Simulation summary

| compound | symmetry | functional | remark | result |
|---|---|---|---|---|
| Ba4MgCd | P4/mmm | SevenNet-0 (machine-learned potential) | - | single-crystal elastic constant C44 4.23 GPa; Poisson's ratio (Hill) 0.310; longitudinal acoustic velocity (polycrystalline average) 2.284 km s⁻¹; polycrystalline transverse sound velocity 1.199 km s⁻¹; ΘD (elastic) 110.0 K |
| InGa3Te2Se2 | R3m | rVV10 | - | single-crystal elastic constant C44 10.50 GPa; Poisson's ratio (Hill) 0.265 |
| Na2CuRhCl6 | R3 | PET-OMat-S+D3(BJ) (machine-learned potential) | doubtful: it relaxed to a cell whose proportions differ from the given one's by over 8% | single-crystal elastic constant C44 8.22 GPa; Poisson's ratio (Hill) 0.335; longitudinal acoustic velocity (polycrystalline average) 3.420 km s⁻¹; polycrystalline transverse sound velocity 1.702 km s⁻¹; ΘD (elastic) 203.9 K |
| tetragonal Ba3STe2 | No. 139 | PET-OMat-S (machine-learned potential) | - | single-crystal elastic constant C44 12.93 GPa; Poisson's ratio (Hill) 0.251; longitudinal acoustic velocity (polycrystalline average) 3.406 km s⁻¹; polycrystalline transverse sound velocity 1.964 km s⁻¹; ΘD (elastic) 188.2 K |
| tetragonal Zn3Au4Ti | No. 123 | PET-OMAD-S (machine-learned potential) | - | single-crystal elastic constant C44 51.08 GPa; Poisson's ratio (Hill) 0.403; longitudinal acoustic velocity (polycrystalline average) 3.537 km s⁻¹; polycrystalline transverse sound velocity 1.427 km s⁻¹; ΘD (elastic) 192.3 K |
| tetragonal Ni2PtTi | No. 123 | PET-OMat-S (machine-learned potential) | - | single-crystal elastic constant C44 138.0 GPa; Poisson's ratio (Hill) 0.290; longitudinal acoustic velocity (polycrystalline average) 5.540 km s⁻¹; polycrystalline transverse sound velocity 3.011 km s⁻¹; ΘD (elastic) 425.8 K |
| tetragonal HfY2P3 | No. 139 | MACE-MPA-0 (machine-learned potential) | - | single-crystal elastic constant C44 55.32 GPa; Poisson's ratio (Hill) 0.221; longitudinal acoustic velocity (polycrystalline average) 5.862 km s⁻¹; polycrystalline transverse sound velocity 3.507 km s⁻¹; ΘD (elastic) 419.3 K |
| rhombohedral Ti2WTaC4 | No. 160 | PET-OMAD-S (machine-learned potential) | - | single-crystal elastic constant C44 196.5 GPa; Poisson's ratio (Hill) 0.256; longitudinal acoustic velocity (polycrystalline average) 6.925 km s⁻¹; polycrystalline transverse sound velocity 3.966 km s⁻¹; ΘD (elastic) 604.2 K |
| tetragonal Ag2PdZr | No. 139 | SevenNet-l3i5 (machine-learned potential) | - | single-crystal elastic constant C44 50.41 GPa; Poisson's ratio (Hill) 0.370; longitudinal acoustic velocity (polycrystalline average) 4.194 km s⁻¹; polycrystalline transverse sound velocity 1.907 km s⁻¹; ΘD (elastic) 243.6 K |
| BaCaAu2Sb2 | P-3m1 | PET-MAD-S 1.6 (machine-learned potential) | - | single-crystal elastic constant C44 25.67 GPa; Poisson's ratio (Hill) 0.266; longitudinal acoustic velocity (polycrystalline average) 3.435 km s⁻¹; polycrystalline transverse sound velocity 1.941 km s⁻¹; ΘD (elastic) 211.0 K |
| rhombohedral AlIn6As6Sb | No. 160 | PET-MAD-S 1.6 (machine-learned potential) | - | single-crystal elastic constant C44 21.34 GPa; Poisson's ratio (Hill) 0.309; empirically predicted hardness HV 3.616 GPa; longitudinal acoustic velocity (polycrystalline average) 4.019 km s⁻¹; polycrystalline transverse sound velocity 2.113 km s⁻¹; ΘD (elastic) 230.4 K |
| tetragonal Al3PdRh2 | No. 123 | PET-OMAD-S (machine-learned potential) | - | single-crystal elastic constant C44 101.3 GPa; Poisson's ratio (Hill) 0.327; longitudinal acoustic velocity (polycrystalline average) 5.763 km s⁻¹; polycrystalline transverse sound velocity 2.923 km s⁻¹; ΘD (elastic) 410.3 K |
| trigonal Zn4CdMgS6 | No. 156 | PET-OMAD-S (machine-learned potential) | - | single-crystal elastic constant C44 20.91 GPa; Poisson's ratio (Hill) 0.332; longitudinal acoustic velocity (polycrystalline average) 5.104 km s⁻¹; polycrystalline transverse sound velocity 2.559 km s⁻¹; ΘD (elastic) 311.6 K |
| tetragonal ordered ZnS0.4Se0.2Te0.4 | No. 119 | Stillinger-Weber (force field) | - | single-crystal elastic constant C44 36.25 GPa; Poisson's ratio (Hill) 0.329; longitudinal acoustic velocity (polycrystalline average) 5.093 km s⁻¹; polycrystalline transverse sound velocity 2.570 km s⁻¹; ΘD (elastic) 297.4 K |
| tetragonal InZn2MgCa | No. 119 | PET-MAD-S 1.6 (machine-learned potential) | - | single-crystal elastic constant C44 30.39 GPa; Poisson's ratio (Hill) 0.301; longitudinal acoustic velocity (polycrystalline average) 4.175 km s⁻¹; polycrystalline transverse sound velocity 2.226 km s⁻¹; ΘD (elastic) 264.5 K |
| Cd5OSe4 | I-4m2 | PET-OMAD-S (machine-learned potential) | - | single-crystal elastic constant C44 16.84 GPa; Poisson's ratio (Hill) 0.390; longitudinal acoustic velocity (polycrystalline average) 3.595 km s⁻¹; polycrystalline transverse sound velocity 1.525 km s⁻¹; ΘD (elastic) 175.3 K |